Computed values

crystal & symmetry & case & theory & result \\
\hline
WSiC2 & P6_3mc & fixed TiSiC2 cell & SCAN & calculated band gap 0.00 eV \\
MoCr3Al2C2 & P3m1 & - & PBEsol & density of states within about 0.2 eV of the Fermi level 0.751 states/eV per atom \\
Ti4RuAu & P4/mmm & +3.6% uniaxial strain along [001] & r2SCAN & reflectance at 589 nm 59.17 %; refractive index at 589 nm 3.764; extinction coefficient at 589 nm 3.766; refractive index at 193 nm 1.173; extinction coefficient at 193 nm 2.414 \\
YFeIrSi2 & I-4m2 & (001) in-plane biaxial strain of +1% & MACE-MPA-0 (machine-learned potential) & energy relative to the unstrained cell 2.633 meV/atom; mean in-plane stress, positive in tension 2.596 GPa \\
Mg5Ir6Al & Immm & - & HISS & calculated band gap 0.00 eV \\
KPbTa2O6 & Fm-3m & - & r2SCAN & density 8.963 g/cm³; mean distance to the nearest neighbour 2.179 Å; lattice constant a 8.051 Å; mean distance from the Pb site to its 12 nearest neighbours 2.846 Å \\
AgIrPt4Al8 & P2/m & - & HSE06 & density of states within about 0.4 eV of the Fermi level 0.212 states/eV per atom \\
Ta2Ni2AlIn & P-4m2 & - & SevenNet-l3i5 (machine-learned potential) & bulk modulus 132 GPa \\